Within r²SCAN, monoclinic Ge10 Si9 W10 in #12 is found to have a magnetization M of 0.0 μB per atom. Within r²SCAN, La3Ir2 in R-3m is found to have a magnetization M of 0.0 μB per atom.